First-principles data

Fe2 Sc7 Te2 (Imm2, no. 44); DFT (r2SCAN); computed E_gap with SO coupling: 0.00 eV
Ir1 Pd1 Zr2 (Amm2, no. 38); DFT (r2SCAN); computed E_gap with SO coupling: 0.00 eV
Bi1 N3 Y4 (P6₃/mmc, no. 194); hybrid DFT (HSE06); computed E_gap with SO coupling: 0.00 eV
Hf5ZrZn4 (P4/mmm); DFT (r2SCAN); computed E_gap with SO coupling: 0.00 eV